Calculations on the transition structure for CuH(CH3)I formation from CuI and CH4 by gas-phase oxidative addition (on the S = 1 surface) with ωB97X-D3(BJ) yield a r(C–H) for the bond being broken of 1.73 Å, a C-H Mayer bond order (breaking bond) of 0.19, an incipient Cu–C bond distance of 2.80 Å, a Mayer bond order of the forming Cu-C bond of 0.21, an incipient Cu–H bond distance of 1.52 Å and a Mayer bond order of the forming Cu-H bond of 0.80.
Calculations on the pre-reaction complex for the gas-phase abstraction reaction Al(C2H5)3 + CF3 → Al(C2H4)(C2H5)2 + CHF3 (S = 1/2) with ωB97X-D3(BJ) yield a carbon–hydrogen distance for the bond that the reaction cleaves of 1.10 Å, a MBO(C–H) for the bond broken during the reaction of 0.97, a C-H bond distance (bond that forms during the reaction) of 2.89 Å and a C-H MBO (bond formed on reaction) of 0.00.
With ωB97X-D3(BJ), we obtain for the gas-phase oxidative addition Rh(Me-amd)(CO) + CH4 → RhH(Me-amd)(CH3)(CO) (Me-amd: N,N'-dimethylacetamidinate) a d(C–H) of the broken bond in the product of 2.42 Å, a Mayer's bond order for the ruptured carbon-hydrogen bond in the reaction product of 0.05, a r_Rh–C (new bond, product geometry) of 2.05 Å, a Mayer bond order between the newly bonded Rh and C atoms in the product of 0.96, a r_Rh–H (new bond, product geometry) of 1.50 Å and a Mayer bond order between the newly bonded Rh and H atoms in the product of 0.96.
With ωB97X-D3(BJ), we obtain for Ni(dmap)2 + CH3 → Ni(CH3N(CH2)CH2CH(CH3)O)(dmap) + CH4 in the gas phase (dmap: 1-dimethylamino-2-propoxide) a distance between the C and H atoms of the reacting bond in the first reactant of 1.10 Å, a Mayer bond order of the reacting C-H bond in the first reactant of 0.96, a Hirshfeld atomic charge on nickel in reactant 1 of 0.17 e and a Hirshfeld charge q(C) at the first reactant's reaction site of -0.05 e.
Calculations on the gas-phase abstraction Mo((CH3)3CN)2(N(CH3)2)2 + CH3 → Mo(CH3C(CH2)(CH3)N)((CH3)3CN)(N(CH3)2)2 + CH4 with ωB97X-D3(BJ) yield a distance between the C and H atoms of the reacting bond in the first reactant of 1.10 Å, a Mayer bond order of the reacting C-H bond in the first reactant of 0.97, a Hirshfeld atomic charge on molybdenum in reactant 1 of 0.76 e and a Hirshfeld charge q(C) at the first reactant's reaction site of -0.12 e.
With ωB97X-D3(BJ), we obtain for the transition state of the gas-phase reaction MoH2Cp2 + Si(OCH3)(OSiH3)3 → MoH(OSi(OSiH3)3)Cp2 + CH4 (singlet path, step 2 of 2; second reactant: a molecular model of a methoxy group; surface modeled: silica) a C-H bond distance (bond that forms during the reaction) of 1.12 Å and a C-H MBO (bond formed on reaction) of 0.85.
Calculations on the product complex of the gas-phase abstraction Ti(N(CH3)2)2Cl2 + NH2 → Ti(CH3NCH2)(N(CH3)2)Cl2 + NH3 (S = 1/2) with ωB97X-D3(BJ) yield a carbon–hydrogen distance for the bond that the reaction cleaves of 3.24 Å, a MBO(C–H) for the bond broken during the reaction of 0.00, a N-H bond distance (bond that forms during the reaction) of 1.01 Å and a N-H MBO (bond formed on reaction) of 0.96.
With ωB97X-D3(BJ), we obtain for the reactant complex of the gas-phase abstraction Cu(P(CH3)3)(acac) + O → Cu(P(CH2)(CH3)2)(acac) + OH (triplet; acac: acetylacetonate) a carbon–hydrogen distance for the bond that the reaction cleaves of 1.10 Å, a MBO(C–H) for the bond broken during the reaction of 0.93, an O-H bond distance (bond that forms during the reaction) of 2.62 Å and an O-H MBO (bond formed on reaction) of 0.00.